V4C2SSe (P-6m2)
functional: DFT (r2SCAN)
formation enthalpy: -0.78 eV per atom

BaSc$_{2}$Zn$_{2}$ (Cmmm)
functional: DFT (r2SCAN)
formation enthalpy: -0.11 eV per atom

Ta$_{2}$NbTi$_{3}$C$_{3}$ (P3m1)
functional: PET-OMat-S (machine-learned potential)
formation enthalpy: -0.61 eV per atom

CaYSeS (R3m)
functional: PET-MAD-S 1.6 (machine-learned potential)
formation enthalpy: -2.24 eV per atom

BaRa$_{3}$Pd$_{2}$O$_{6}$ (C2)
functional: GAM
formation enthalpy: -1.56 eV per atom

LuCuGe (P6$_{3}$mc)
functional: PET-OMAD-S (machine-learned potential)
formation enthalpy: -0.67 eV per atom

Sr$_{2}$Cd$_{3}$O$_{5}$ (Immm)
functional: DFT-PBEsol
formation enthalpy: -1.67 eV per atom

Hg$_{4}$O$_{2}$TeS (Cm)
functional: DFT (r2SCAN)
formation enthalpy: -0.18 eV per atom

RbLi7O4 (P-43m)
functional: DFT (LDA)
remark: doubtful: it includes the strain energy of another functional's geometry
formation enthalpy: -1.74 eV per atom

ordered Hf$_{0.25}$Zr$_{0.75}$C (Cmmm)
functional: hybrid DFT (HSE06)
formation enthalpy: -1.02 eV per atom

Au2ZnSiS4 (I-42m)
functional: PET-OMAD-S (machine-learned potential)
formation enthalpy: -0.33 eV per atom

Sc$_{4}$Pd$_{3}$PtZn$_{2}$ (Cm)
functional: DFT-PBEsol
formation enthalpy: -0.81 eV per atom

HfZrAg (P4/nmm)
functional: optB88-vdW
formation enthalpy: -0.05 eV per atom

β-selenium dioxide
functional: rVV10
formation enthalpy: -0.77 eV per atom
measured: SeO2 (P42/mbc): formation enthalpy -225.4 kJ/mol, or -0.7787 eV/atom (298 K)

ordered Cd$_{0.6}$Hg$_{0.4}$Te (Imm2)
functional: DFT (LDA)
formation enthalpy: -0.28 eV per atom

MnCo$_{4}$Al$_{2}$In (Pmmm)
functional: DFT-PBEsol
formation enthalpy: -0.23 eV per atom